MACE-MPA-0 (machine-learned potential) run on monoclinic TaNO (space group C2/m), uniaxial [001] strain of +1.6% finished: energy difference ΔE with respect to the unstrained lattice = 2.784 meV per atom, axial stress under uniaxial loading (tensile positive) = 4.025 GPa